* NiCu in Pmmn, +0.75% biaxial strain in the (001) plane: MEAM (force field) cell volume per atom 11.5 Å³/atom
* lead cadmium selenide (PbCdSe₂) in P6̄m2, hexagonal: PBE+D3(BJ) cell volume per atom 33.4 Å³/atom
* Cd₃SeTe₂ in P3̄m1, trigonal: CHGNet 0.3.0 (machine-learned potential) cell volume per atom 27.2 Å³/atom
* Cd2ZnS3 in P3m1: Stillinger-Weber (force field) cell volume per atom 23.0 Å³/atom